Computed values

DD-PBE0 on HSE06 geometries predicts that Ga on Hf's site next to Sc on Hf's site in HfZrO4 [Pc] (polar orthorhombic phase, Hf and Zr in alternate (001) planes, charge -1, spin 1/2, about C1 symmetry, nucleus: Hf with 7 O at 2.03 to 2.31 Å, 4.7 Å from the atom with the most spin) (remark: this charge is never the stable one; the isotropic part lacks core polarization) has a ¹⁷⁷Hf Fermi contact hyperfine interaction of 3.97 MHz and a ¹⁷⁷Hf anisotropic hyperfine parameter b (A∥ = a + 2b) of 0.91 MHz.

r2SCAN predicts that an O atom (bonded to 3 Ga; 3.90 Å from the defect) at an O vacancy with two H 3.5 and 4.1 Å away (charge 0; as two H on metals; the missing O was bonded to 1 In and 2 Ga; the metals nearest to the vacant site are Ga at 2.0 Å, In at 2.0 Å, Ga at 2.3 Å, In at 3.0 Å and In at 3.5 Å) in amorphous oxide of In and Ga in the atomic ratio 1:2 (remark: such values missed their lab check; a learned potential made the glass) has a ¹⁷O quadrupole coupling C_Q (eQV_zz/h) of 6.62 MHz and an electric-field-gradient (EFG) asymmetry η of 0.51.

HSE06 on r2SCAN geometries gives an Ni atom inserted into amorphous Zr2Al2O7 (cell average, taking the minimum-energy configuration from each cell) (remark: not checked against measurements; a learned potential made the glass) a (3+/2+) charge transition level above the VBM of 0.77 eV and a (2+/1+) charge transition level above the VBM of 3.28 eV.

DD-r2SCAN predicts that the Re_Ga defect in beta-Ga2O3 [#12] (Ga site type: 4 × O at mean 1.84 Å, spin polarization 0 μB at q = +4 and 1 μB at q = +3, metastable minimum used for q = +3) (remark: the host also self-traps holes; such values missed their lab check) has a vertical luminescence energy for valence-band hole capture, initial defect charge +3 of 0.13 eV and an E_opt (vertical), hole photoionization to the valence band from charge +4 of 3.20 eV.

rev-vdW-DF2 gives single Zr atom on free-standing monolayer 1H-TaS2 with one S of the top layer substituted by O (where the adatom comes to rest after approaching the upper face) (remark: the same calculation in r2SCAN+rVV10 missed its lab check) a z − z_mid, with z_mid the mid-plane of the sheet of 2.30 Å.

r2SCAN predicts that the (11-26)[1-100] symmetric tilt grain boundary in hcp Hf (remark: not checked against measurements) has a bulk W_sep on the GB planes of 4.36 J/m2.

r2SCAN+rVV10 predicts that a polar Pca2_1 HfO2(001) slab between the Ti faces of two TiN(111) electrodes shorted together (8 cation planes thick, rock-salt TiN strained to fit the film, abrupt single-domain model, polarization counted from cubic fluorite, with 1 O added for each outermost cation at its top interface, polarized toward the top interface, planes counted from the interface that the polarization points away from) (remark: not checked against measurements) has a mean QTAIM charge of the cations in cation plane 7 of 2.64 e and a mean QTAIM charge of the cations in cation plane 8 of 2.57 e.

DD-PBE0 on HSE06 geometries gives S on Ge's site next to a vacancy of Ge in diamond-cubic Ge [Fd-3m] (at the measured lattice, charge -1, spin 1/2, about Cs symmetry, nucleus: Ge with 4 Ge at 2.45 to 2.51 Å, 4.44 Å from the atom with the most spin, mean of 2 alike) (remark: probably depends on the cell's size; sensitive to the k-mesh) a Voronoi atomic spin population ρ of 0.014 electrons.

one-shot HSE06 on r2SCAN+rVV10 orbitals and geometries predicts that a vacuum-separated Hf0.5Zr0.5O2 (-111) slab containing 6 cation layers and constructed from the monoclinic structure (space group P21/c) (alternating Hf and Zr layers, bare, 2 In and 1 V_O per 44 Å² cell with In substituted for Hf, dopants in the outermost cation layer) (remark: not checked against measurements) has a ΔE_sol per In, C-type In2O3 → m-HfO2 of 0.125 eV per In.

transition-state theory with Eckart tunneling on r2SCAN-D4//ωB97X-D3(BJ) predicts that the gas-phase abstraction Sc(N(CH3)2)3 + OH → Sc(CH3NCH2)(N(CH3)2)2 + H2O (remark: not checked against measurements; in ωB97M-V at 300 °C it's limited by collisions, so only an upper bound; overstated, as the saddle lies below the reactants; the pair may be trapped as a complex) has a common logarithm of the high-pressure limiting rate coefficient in cm³ molecule⁻¹ s⁻¹ at 100 °C of -9.3, a common logarithm of the high-pressure limiting rate coefficient in cm³ molecule⁻¹ s⁻¹ at 200 °C of -9.2, a common logarithm of the high-pressure limiting rate coefficient in cm³ molecule⁻¹ s⁻¹ at 300 °C of -9.2 and a common logarithm of the high-pressure limiting rate coefficient in cm³ molecule⁻¹ s⁻¹ at 400 °C of -9.1.

LAK on r2SCAN geometries predicts that an O atom (bonded to 3 In and 1 Zn; 3.34 Å from the defect) at an O vacancy holding one H (charge -1; as H on metal; the missing O was bonded to 3 In and 1 Zn; nearest metals In at 2.0 Å, In at 2.0 Å, Zn at 2.3 Å, In at 2.5 Å and In at 3.7 Å) in a-In–Ga–Zn–O with cation ratio In:Ga:Zn = 5:1:3 (remark: such values missed their lab check; a learned potential made the glass; it may ionize in a larger cell; metals trap two of the electrons, and in HSE06 such forms are almost never as stable as charge +1) has a ¹⁷O quadrupole coupling C_Q (eQV_zz/h) of -2.60 MHz.

PBEsol on HSE06 geometries predicts that Tc on Ge's site in rutile GeO2 [P42/mnm] (charge 0, spin 3/2, about D2h symmetry, nucleus: O with 2 Ge at 1.86 Å and 1 Tc at 1.98 Å, 1.98 Å from the atom with the most spin, mean of 2 alike) has a ¹⁷O A_iso of 2.16 MHz, a ¹⁷O dipolar hyperfine coupling T (A∥ = a_iso + 2T) of -2.82 MHz, a nuclear quadrupole coupling constant of ¹⁷O of 6.82 MHz and a Voronoi atomic spin population ρ of 0.086 electrons.

PBE0-D3(BJ)/SMD//B3LYP-D4 predicts that the aqueous cleavage of the Si-Si bond of Si(OH)3-Si(SiH3)(GeH3)2 (a cluster model of SiGe) by F⁻ (3 further explicit waters, etchant at 1 mol/L, associative path) (remark: this method missed its lab check) has a Gibbs energy of activation at 25 °C taken as the largest increase from the reactants or any preceding minimum of 44.0 kJ/mol and a log10 of the Eyring rate constant per bond (s⁻¹) at 25 °C and 1 M etchant of 5.1.

ωB97M-V/C-PCM//B3LYP-D4 predicts that the NH3-promoted aqueous hydrolysis of the B–O bond in the borosilicate glass model cluster BF2–OSi(OH)3 (3 additional explicit water molecules, 1 M etchant, associative mechanism) (remark: this method missed its lab check; the change with temperature is unreliable; rough, as its top isn't a saddle) has a log10 of the Eyring rate constant per bond (s⁻¹) at 80 °C and 1 M etchant of 0.8.

PW6B95-D3(BJ)//ωB97X-D3(BJ) predicts that the gas-phase reaction (EtCp)Rh(CO)₂ + CH3SH → Rh(CH3S)(CO)2 + EtCpH (EtCpH: 1-ethylcyclopentadiene) (remark: the same calculation in ωB97M-V missed its lab check on activation energies; the saddle lies below the separated products; part of the path wasn't followed, so the barrier may be higher) has an activation enthalpy at 298 K relative to the separated reactants on the singlet surface of 69.7 kJ/mol.

PBEsol gives magnesium at the coincidence-lattice interface of iridium (111) with the oxygen-terminated (0001) face of α-quartz SiO2 (A = 0.83 nm² per solute, coincidence lattice of 13:4 surface meshes, azimuthal rotation 13.9°, SiO2 strained by -0.4% and -0.4%) (remark: the same calculation in r2SCAN missed its lab check; an idealized interface, with no sites tried inside the SiO2; the partner has distorted; a lower, rearranged form isn't counted; the fracture surfaces are metastable; the bare oxygen-rich face may have a lower form) a Δ(2γ_int) per solute atom in the Rice-Wang model, solute on the Ir fracture surface (negative = embrittling) of 1.70 eV.